Computed values

[r2SCAN-D4//rev-vdW-DF2] solid Al(PMe3)Cl3, molecular crystal, space group P21/m, Z = 2 in the primitive cell (remark: the same calculation in rev-vdW-DF2 missed its lab check on differences between like compounds): static energy of sublimation ΔE_sub, phonons and molecular vibrations excluded = 99.3 kJ mol⁻¹, ΔH_sub(298 K) = 94.5 kJ mol⁻¹, DFT-D4 dispersion term in the electronic sublimation energy = 43.4 kJ mol⁻¹
[PBE0-D4//rev-vdW-DF2] solid C20H34Ge2N4 (SMILES CC[N]1[Ge][N](CC)c2cc3c(cc21)[N](CC(C)(C)C)[Ge][N]3CC(C)(C)C), molecular crystal, space group P21/c, Z = 4 in the primitive cell (remark: the same calculation in rev-vdW-DF2 missed its lab check on differences between like compounds): static energy of sublimation ΔE_sub, phonons and molecular vibrations excluded = 158.8 kJ mol⁻¹, ΔH_sub(298 K) estimated as ΔE_static − 2RT = 153.9 kJ mol⁻¹, DFT-D4 dispersion term in the electronic sublimation energy = 178.0 kJ mol⁻¹
[rev-vdW-DF2] crystalline C₁₈H₄₀Cl₂N₂Si₄, molecular crystal, space group P21/c, Z = 2 in the primitive cell (remark: this method missed its lab check on differences between like compounds; this functional's sublimation energies depend on the pseudopotentials): static energy of sublimation ΔE_sub, phonons and molecular vibrations excluded = 137.6 kJ mol⁻¹, ΔH_sub(298 K) estimated as ΔE_static − 2RT = 132.7 kJ mol⁻¹, negative of the intermolecular lattice energy = 145.9 kJ mol⁻¹, energy of the gas-phase optimised molecule relative to the isolated molecule in its crystal conformation = -8.3 kJ mol⁻¹
[rev-vdW-DF2] solid Sn(tBu)2(C5H4NSe)2 (C5H4NSe has SMILES [Se-]c1ccccn1), molecular crystal, space group C2, 1 formula unit per primitive cell (remark: this method missed its lab check on differences between like compounds; this functional's sublimation energies depend on the pseudopotentials): static energy of sublimation ΔE_sub, phonons and molecular vibrations excluded = 147.1 kJ mol⁻¹, ΔH_sub(298 K) = 143.9 kJ mol⁻¹, negative of the intermolecular lattice energy = 151.6 kJ mol⁻¹, energy of the gas-phase optimised molecule relative to the isolated molecule in its crystal conformation = -4.6 kJ mol⁻¹
[PBE0-D4//rev-vdW-DF2] solid Y(C5Me5)2(C6H8N) (C6H8N has SMILES Cc1ccc(C)[n-]1), molecular crystal, space group P21/c, Z = 4 in the primitive cell (remark: the same calculation in rev-vdW-DF2 missed its lab check on differences between like compounds): static energy of sublimation ΔE_sub, phonons and molecular vibrations excluded = 124.4 kJ mol⁻¹, ΔH_sub(298 K) estimated as ΔE_static − 2RT = 119.4 kJ mol⁻¹, DFT-D4 dispersion term in the electronic sublimation energy = 144.2 kJ mol⁻¹
[r2SCAN+rVV10//rev-vdW-DF2] solid Zr(C14H25N2)2(NEt2)2 (C14H25N2 has SMILES CC(=NC1CCCCC1)[N-]C1CCCCC1), molecular crystal, space group P21/c, Z = 4 in the primitive cell (remark: the same calculation in rev-vdW-DF2 missed its lab check on differences between like compounds): static energy of sublimation ΔE_sub, phonons and molecular vibrations excluded = 192.6 kJ mol⁻¹, ΔH_sub(298 K) estimated as ΔE_static − 2RT = 187.7 kJ mol⁻¹
[r2SCAN+rVV10//rev-vdW-DF2] solid Ga(C3H9As)Cl3 (C3H9As has SMILES C[As](C)C), molecular crystal, space group P21/m, Z = 2 in the primitive cell (remark: the same calculation in rev-vdW-DF2 missed its lab check on differences between like compounds): static energy of sublimation ΔE_sub, phonons and molecular vibrations excluded = 120.8 kJ mol⁻¹, ΔH_sub(298 K) = 115.4 kJ mol⁻¹
[PBE0-D4//rev-vdW-DF2] solid Hf(hmds)2Cl2, molecular crystal, space group P212121, 4 formula units per primitive cell, hypothetical packing copied from the Ti analogue (remark: the same calculation in rev-vdW-DF2 missed its lab check on differences between like compounds; the real compound may be bridged, and far less volatile): static energy of sublimation ΔE_sub, phonons and molecular vibrations excluded = 102.9 kJ mol⁻¹, ΔH_sub(298 K) estimated as ΔE_static − 2RT = 97.9 kJ mol⁻¹, DFT-D4 dispersion term in the electronic sublimation energy = 121.0 kJ mol⁻¹
[r2SCAN-D4//rev-vdW-DF2] solid Ti(C5Me5)2(OtBu), molecular crystal, space group P21/c, 4 formula units per primitive cell (remark: the same calculation in rev-vdW-DF2 missed its lab check on differences between like compounds): static energy of sublimation ΔE_sub, phonons and molecular vibrations excluded = 108.5 kJ mol⁻¹, ΔH_sub(298 K) estimated as ΔE_static − 2RT = 103.6 kJ mol⁻¹, DFT-D4 dispersion term in the electronic sublimation energy = 80.0 kJ mol⁻¹
[PBE0-D4//rev-vdW-DF2] solid La(C8H17N2)3 (C8H17N2 has SMILES CC[N-]C(C)=NC(C)(C)C), hypothetical molecular crystal isostructural with its gadolinium counterpart, space group P21/c, 4 formula units per primitive cell (remark: the same calculation in rev-vdW-DF2 missed its lab check on differences between like compounds): static energy of sublimation ΔE_sub, phonons and molecular vibrations excluded = 128.5 kJ mol⁻¹, ΔH_sub(298 K) estimated as ΔE_static − 2RT = 123.6 kJ mol⁻¹, DFT-D4 dispersion term in the electronic sublimation energy = 155.9 kJ mol⁻¹
[r2SCAN+rVV10//rev-vdW-DF2] solid Ru(C14H24OSi2)(CO)3 (C14H24OSi2 has SMILES C[Si](C)(C)C1=C2CCCC2=C([Si](C)(C)C)C1=O), molecules packed in space group P212121, Z(primitive) = 4 (remark: the same calculation in rev-vdW-DF2 missed its lab check on differences between like compounds): static energy of sublimation ΔE_sub, phonons and molecular vibrations excluded = 124.9 kJ mol⁻¹, ΔH_sub(298 K) estimated as ΔE_static − 2RT = 120.0 kJ mol⁻¹
[rev-vdW-DF2] solid C3H9B3Cl3N3 (SMILES CN1B(Cl)N(C)B(Cl)N(C)B1Cl), molecular crystal, space group P-1, 4 formula units per primitive cell (remark: this method missed its lab check on differences between like compounds; this functional's sublimation energies depend on the pseudopotentials): static energy of sublimation ΔE_sub, phonons and molecular vibrations excluded = 101.6 kJ mol⁻¹, ΔH_sub(298 K) = 97.2 kJ mol⁻¹, negative of the intermolecular lattice energy = 102.7 kJ mol⁻¹, energy of the gas-phase optimised molecule relative to the isolated molecule in its crystal conformation = -1.1 kJ mol⁻¹
[rev-vdW-DF2] solid C9H18N3O6Sb (SMILES CN(C)C(=O)[O][Sb]([O]C(=O)N(C)C)[O]C(=O)N(C)C), molecular crystal, space group P21/c, 4 formula units per primitive cell (remark: this method missed its lab check on differences between like compounds; this functional's sublimation energies depend on the pseudopotentials): static energy of sublimation ΔE_sub, phonons and molecular vibrations excluded = 149.0 kJ mol⁻¹, ΔH_sub(298 K) estimated as ΔE_static − 2RT = 144.1 kJ mol⁻¹, negative of the intermolecular lattice energy = 188.8 kJ mol⁻¹, energy of the gas-phase optimised molecule relative to the isolated molecule in its crystal conformation = -39.8 kJ mol⁻¹
[r2SCAN-D4//rev-vdW-DF2] solid Ga2(NEt2)2(tBu)Cl3, molecular crystal, space group P21/c, 4 formula units per primitive cell (remark: the same calculation in rev-vdW-DF2 missed its lab check on differences between like compounds): static energy of sublimation ΔE_sub, phonons and molecular vibrations excluded = 117.7 kJ mol⁻¹, ΔH_sub(298 K) estimated as ΔE_static − 2RT = 112.8 kJ mol⁻¹, DFT-D4 dispersion term in the electronic sublimation energy = 74.4 kJ mol⁻¹
[r2SCAN+rVV10//rev-vdW-DF2] sublimation Zn2(C7H12NS2)4(s) → Zn2(C7H12NS2)4(g) (C7H12NS2 has SMILES S=C([S-])N1CCCCCC1), molecular crystal, space group P21/c, Z = 2 in the primitive cell (remark: the same calculation in rev-vdW-DF2 missed its lab check on differences between like compounds): static energy of sublimation ΔE_sub, phonons and molecular vibrations excluded = 298.6 kJ mol⁻¹, ΔH_sub(298 K) estimated as ΔE_static − 2RT = 293.7 kJ mol⁻¹
[r2SCAN+rVV10//rev-vdW-DF2] solid Zn(C8H17N2)2 (C8H17N2 has SMILES C=C([N-]N(C)C)C(C)(C)C), molecular crystal, space group P-1, Z = 2 in the primitive cell (remark: the same calculation in rev-vdW-DF2 missed its lab check on differences between like compounds): static energy of sublimation ΔE_sub, phonons and molecular vibrations excluded = 126.4 kJ mol⁻¹, ΔH_sub(298 K) estimated as ΔE_static − 2RT = 121.5 kJ mol⁻¹